DFT results

Within LAK on r²SCAN geometries, an O atom (bonded to 1 Ga and 3 Zn; 3.72 Å from the defect) at interstitial H (charge -1; as a hydroxyl; nearest metals Zn at 2.6 Å, Ga at 2.7 Å, In at 2.7 Å, Zn at 2.8 Å and Ga at 2.8 Å) in amorphous InGaZnO4 (remark: such values missed their lab check; a learned potential made the glass; metals trap two of the electrons, and in HSE06 such forms are almost never as stable as charge +1) is found to have a quadrupole coupling C_Q of ¹⁷O of -3.17 MHz.